DFT results

| crystal | space group | system | theory | E_surf [J m⁻²] |
|---|---|---|---|---|
| triclinic Ba4Sn11IrO16 (barium tin iridium oxide) | P1 | (01-1) surface | DFT (r2SCAN) | 0.40 |
| tetragonal AgTaN2 (silver tantalum nitride) | I-42d | (111) surface | DFT (r2SCAN) | 1.68 |
| orthorhombic Hf4C3O | Cmmm | (010) surface | DFT (r2SCAN) | 1.81 |
| hcp Hf | P6_3/mmc | (20-21) surface | r2SCAN+rVV10 | 2.28 |
| triclinic Ag2HgGeTeSe3 | P1 | (100) surface | DFT (r2SCAN) | 0.22 |
| orthorhombic Ti3CBi | Cmcm | (010) surface | DFT (r2SCAN) | 1.06 |
| orthorhombic Sc2SbS | Pnma | (102) surface | r2SCAN+rVV10 | 1.12 |
| pyrochlore Sm2Zr2O7 | - | (331) surface | DFT (r2SCAN) | 1.28 |